First-principles data

- ordered W0.5Mo0.5S2 in P-6m2, molybdenum-site iron, +2% biaxial strain in the (0001) plane, 1/4 doping: PBEsol (remark: doubtful) net spin moment of the cell 2.062 μB, largest spin moment on one atom 2.008 μB
- silicon, substitutional oxygen, on 1 of 54 sublattice sites: AM05 (remark: doubtful) net spin moment of the cell 0.248 μB, largest spin moment on one atom 0.132 μB
- MnTe in P63/mmc, I substituting for Te, 1 in 16: LDA (remark: doubtful) net spin moment of the cell 39.8 μB, largest spin moment on one atom 2.892 μB
- hexagonal molybdenum ditelluride, molybdenum-site iron, -2% biaxial strain in the (0001) plane, 1/8 doping: rev-vdW-DF2 net spin moment of the cell 2.004 μB, largest spin moment on one atom 1.900 μB